a free-standing (100) film of 8 cation layers cut from α-PbO2-type (Pbcn) TiO2, indexed on a 4.5 × 5.5 × 4.9 Å cell, bare by one-shot HSE06 on r2SCAN+rVV10 orbitals and geometries (remark: this method missed its lab check; the k-mesh can miss a band edge) -> ionisation energy (from the bulk band edge, mean of both faces) 8.82 eV
Ag lattice-matched in-plane to an Fe(100) substrate, 1 monolayer by r2SCAN+rVV10 -> work function 4.36 eV, shortest distance from the first layer to substrate Fe 2.75 Å, Bader charge per atom of the first layer -0.21 e, magnitude of the top layer's Hirshfeld spin moment per atom 0.03 μB, top layer's d-band centre relative to the Fermi level -4.62 eV
single Ca atom on free-standing monolayer 1H-MoS<sub>2</sub> with a single Mo vacancy, as-landed position, N<sub>sheet</sub> = 80 with PBC by HSE06+rVV10 on r2SCAN+rVV10 geometries -> highest filled level relative to the vacuum (on the atom's side) -5.09 eV, lowest empty level relative to the vacuum (on the atom's side) -4.25 eV
a-Ga-Zn-O (cation ratio Ga:Zn = 1:2), 14 O atoms (those within 4 Å of the defect) at an O vacancy (charge 0; the missing O was bonded to 1 Ga and 2 Zn; nearest metals Ga at 1.5 Å, Zn at 1.6 Å, Zn at 2.0 Å, Ga at 3.1 Å and Zn at 3.6 Å) by DFT (r2SCAN) (remark: not checked against measurements; a learned potential made the glass) -> mean initial-state O 1s binding-energy shift (relative to the same atoms without the defect) 0.00 eV